Simulation summary

## Si(111), with one H on each top Si atom, band of the rock of CH3 bonded to Si (mixed with the antisymmetric Si-C stretch of CH3 bonded to Si; the 3rd highest in wavenumber of 3 such; 3 modes per cell) at the reacting site after the step Si-H* + SiMe3(NMe2) → Si-SiMe3* + HNMe2, 1.2 nm² cell
PBEsol results
remark: not checked against measurements; the product may have lower forms; rough, from few k-points
total in-plane IR intensity per cell (both components added): 10 km/mol

## CH3NC(CH3)NCH2 adsorbate on Rh(111)
detailed balance with unit sticking on r²SCAN+rVV10//rev-vdW-DF2 results
remark: the same calculation in rev-vdW-DF2 missed its lab check on binding energies; the slab's lower magnetic state isn't used
log10 of the rate constant for desorption in s⁻¹ at 200 °C: -17.0
log10 of the rate constant for desorption in s⁻¹ at 300 °C: -10.8
log10 of the rate constant for desorption in s⁻¹ at 400 °C: -6.4

## O vacancy with added 2 H near the interface of Al2O3 on Si(001), 0.2 Å into the amorphous Al2O3 from interface 1, the upper (001) face of Si against Al2O3
r²SCAN results
remark: one site in one model; not checked against measurements
energy required to remove 2 H as free atoms, with the charge staying at 0: 5.05 eV
binding energy (positive if bound) relative to 2 free H atoms (Fermi level at the VBM of Si): 5.05 eV
binding energy (positive if bound) relative to 2 free H atoms (Fermi level at mid-gap of Si): 5.05 eV
binding energy (positive if bound) relative to 2 free H atoms (Fermi level at the CBM of Si): 5.05 eV

## Mo(CH3)(a) → Mo(a) + CH3(a) on the (321) face of molybdenum
rev-vdW-DF2 results
remark: this method puts whole depositions too far uphill
reaction energy relative to isolated adsorbed species, without coadsorbate interactions: -0.16 eV

## (101) surface of α-cristobalite SiO2 with a single-silanol density of 4.9 nm⁻², C atom (in a molecule with no bond to the surface; bonded to 3 H and O; one of 3 alike) of intact adsorbed SiPh(OMe)3, surface coverage 0.61 nm⁻²
HSE06 ΔSCF on r²SCAN+rVV10 geometries results
remark: its lab check passed, but had no case like this
C 1s BE (vs. E_vac of the adsorbate-free surface, one-point calibration to experiment): 292.49 eV

## 2H-MoS2 (space group P63/mmc), substitutional P on the S site
r²SCAN+rVV10 with HSE06 band edges results
remark: this method missed its lab check
highest stable charge state: 0.00 e
lowest stable defect charge state: -1 e

## gaseous Mo(OH)4, name: tetrahydroxomolybdenum
ωB97M-V//ωB97X-D3(BJ) results
remark: a ground state's spin is unsure
contribution of molybdenum 4d atomic orbitals to the molecular orbital holding the excess electron in the relaxed anion: 69 %
contribution of oxygen 2p atomic orbitals to the molecular orbital holding the excess electron in the relaxed anion: 25 %
portion of the geometry-optimised anion's extra-electron orbital falling outside the shells occupied in the free atoms: 4 %
root-mean-square radius of the excess electron's orbital at the optimized anion geometry: 1.4 angstrom

## gaseous SiH3(CH2SiMe3), name: (trimethylsilylmethyl)silane
binary-encounter-Bethe (BEB) theory on Hartree-Fock orbitals with an ωB97M-V threshold results
remark: not checked against measurements
total electron-impact ionization cross section at 12 eV: 0.334 Å²
total electron-impact ionization cross section at 15 eV: 2.02 Å²
total electron-impact ionization cross section at 20 eV: 6.59 Å²
total electron-impact ionization cross section at 30 eV: 13.0 Å²
total electron-impact ionization cross section at 50 eV: 17.9 Å²
total electron-impact ionization cross section at 70 eV: 18.7 Å²